Calculated properties

compound  space group  functional  remark  top optical phonon [cm-1]
Fe8Ga  I4/mmm  GGA-PBEsol  without LO-TO splitting  315
FePt4Pd  P4/mmm  MACE-MPA-0 (machine-learned potential)  without LO-TO splitting  248
TaWGe2Si2  P4/mmm  GGA-PBEsol  without LO-TO splitting  405
NiAu5Cu6  Cmmm  GGA-PBEsol  without LO-TO splitting  217
Ag8In3  C2/m  GGA-PBEsol  without LO-TO splitting  153
BaSrCrO4  P21/m  SevenNet-l3i5 (machine-learned potential)  without LO-TO splitting  727
Ca2BiF  P4/nmm  SevenNet-0 (machine-learned potential)  without LO-TO splitting  251
Y3GaSe2  Immm  MACE-MPA-0 (machine-learned potential)  without LO-TO splitting  181
Ba2PdAu6Si  R-3m  GGA-PBEsol  without LO-TO splitting  388
TaWMo4  Cmmm  EAM (force field)  without LO-TO splitting  270
Au3InAl  P21/m  GGA-PBEsol  without LO-TO splitting  274
Hf2ZrSiC4  P3m1  PET-OMat-S (machine-learned potential)  without LO-TO splitting  781